Computed values

a-HfO2 functionalized with OH at 6.7 groups/nm², surface O atom (bonded to 2 H and Hf; donating an H bond to O, donating an H bond to S; 0.3 Å above the adsorbate-free surface's top heavy atom) beside reacted SOCl2 (split into ClO2S (with O from the slab, on Hf) and Cl (on Hf)), adsorbed at an areal density of 0.84/nm²; r2SCAN on r2SCAN+rVV10 geometries (remark: one small patch, and a learned potential made the glass; other products may be lower); ground-state Bader charge of O -1.30 e; Q_Bader of O (final state, incl. core-hole charge) -0.90 e
amorphous Al2O3 with 7.2 F per nm², surface O atom (bonded to Al, and to W of the adsorbate; level with the adsorbate-free surface's top heavy atom) beside intact adsorbed WF6, coverage 0.90 per nm²; r2SCAN on r2SCAN+rVV10 geometries (remark: one small patch, and a learned potential made the glass; the surface is metastable, as it has a lower form; a bond of the surface opens; less sure, as electrons probably drifted into a level that the hole pulls down); Q_Bader of O (final state, incl. core-hole charge) -0.71 e
α-cristobalite SiO2(101) surface with 4.9 single silanol groups per nm², O atom (in C4H10AlO4; bonded to C and Al; accepting an H bond from O) of the adsorbed product of the step O-AlMe(OiPr)* + O3 → O-Al(OiPr)(CH2-OOOH)* (earlier: AlMe2(OiPr) monomer binds at O-H and loses Me as CH4), adsorbed at an areal density of 0.61/nm²; r2SCAN on r2SCAN+rVV10 geometries (remark: the product may have lower forms); ground-state Bader charge of O -1.37 e; Q_Bader of O (final state, incl. core-hole charge) -0.78 e; gain in QTAIM electron population of the adsorbate due to the core hole (exaggerates the charge transfer) 0.12
wurtzite ZnO (space group P63mc), Y on Zn's site, charge +1, atom: O with 4 Zn at 2.00 to 2.06 Å and 1 Y at 2.97 Å, 3.0 Å from the defect; DFT (r2SCAN); ground-state Bader charge of O -1.30 e; change in O Bader charge relative to the perfect crystal -0.03 e
a-InGaZnO4 functionalized with OH at 6.9 groups/nm², surface O atom (bonded to 2 Zn, and to Zr of the adsorbate; accepting an H bond from O; 1.7 Å below the adsorbate-free surface's top heavy atom) beside intact adsorbed ZrCl4, adsorbed at an areal density of 0.86/nm²; r2SCAN on r2SCAN+rVV10 geometries (remark: one small patch, and a learned potential made the glass; the surface is metastable, as it has a lower form; a bond of the surface opens); ground-state Bader charge of O -1.26 e; Q_Bader of O (final state, incl. core-hole charge) -0.79 e